## 4H-carborundum, interstitial Mo, 4H polytype, charge +3, spin 3/2, about C3v symmetry, nucleus: Si with 4 C at 1.76 to 2.06 Å and 1 Mo at 2.27 Å, 2.27 Å from the atom with the most spin, mean of 3 alike
DD-PBE0 on HSE06 geometries results
remark: the ground state is unsure; the isotropic part lacks core polarization
A_iso(²⁹Si): 11.1 MHz
²⁹Si dipolar hyperfine coupling T (A∥ = a_iso + 2T): 0.74 MHz